First-principles data

At the r²SCAN ΔSCF level, a Ga atom (with a share of the trapped electrons; neighbours O at 1.89, 1.91 and 1.96 Å; nearest metal Ga at 2.49 Å; 2.65 Å from the defect) at interstitial H (charge -1; as a hydroxyl; nearest metals In at 2.3 Å, Ga at 2.5 Å, Ga at 2.6 Å, Ga at 2.7 Å and Zn at 3.0 Å) in amorphous 2:3:1 indium-gallium-zinc oxide (remark: not checked against measurements; a learned potential made the glass; metals trap two of the electrons, and in HSE06 such forms are almost never as stable as charge +1; includes a lasting rearrangement of the glass; without the cell's charged background, about 0.2 eV higher per unit of positive charge) shows a Ga 2p XPS binding energy shift vs. the mean over Ga atoms in the defect-free film of -0.39 eV.

At the HSE06 ΔSCF on r²SCAN geometries level, a Ga atom (with a share of the trapped electrons; neighbours O at 1.87, 1.93 and 1.98 Å; nearest metal Ga at 2.47 Å; 1.66 Å from the defect) at an O vacancy holding one H (charge -1; as H on metal; the missing O was bonded to 2 Ga and 2 Zn; nearest metals Ga at 1.1 Å, Ga at 1.7 Å, Zn at 2.3 Å, Zn at 2.4 Å and Zn at 3.5 Å) in amorphous Ga-Zn oxide (Ga:Zn = 1:1) (remark: not checked against measurements; a learned potential made the glass; metals trap two of the electrons; without the cell's charged background, about 0.2 eV higher per unit of positive charge) shows a Ga 2p XPS binding energy shift vs. the mean over Ga atoms in the defect-free film of -0.37 eV.